Calculated properties

| formula | case | theory | remark | out-of-plane polar off-centering of cations relative to anions in cation plane 2 [Å] | out-of-plane polar off-centering of cations relative to anions in cation plane 3 [Å] | out-of-plane polar off-centering of cations relative to anions in cation plane 4 [Å] | out-of-plane polar off-centering of cations relative to anions in cation plane 5 [Å] | out-of-plane polar off-centering of cations relative to anions in cation plane 6 [Å] | out-of-plane polar off-centering of cations relative to anions in cation plane 7 [Å] |
|---|---|---|---|---|---|---|---|---|---|
| MFM capacitor at V = 0 (film: Pca21 Hf0.5Zr0.5O2 (001), both electrodes: TiN (111) with Ti termination) | 8 cation planes thick, ordered alloy, rock-salt TiN strained to fit the film, abrupt single-domain model, polarization counted from cubic fluorite, polarized from bottom to top, with one O vacancy in the outermost layer at the bottom interface, one per 79 Å², neutral cell, planes counted from the interface that the polarization points away from | r2SCAN+rVV10 | not checked against measurements; the film became distorted at an interface | 0.25 | 0.26 | 0.26 | 0.26 | 0.26 | 0.18 |
| short-circuited W(110)/Hf0.5Zr0.5O2(001)/W(110) capacitor with a polar Pca2_1 film | 8 cation planes thick, ordered alloy, at +1% biaxial strain, bcc W strained to fit the film, abrupt single-domain model, polarization counted from cubic fluorite, planes counted from the interface that the polarization points away from | r2SCAN+rVV10 | not checked against measurements | 0.29 | 0.30 | 0.31 | 0.31 | 0.31 | 0.31 |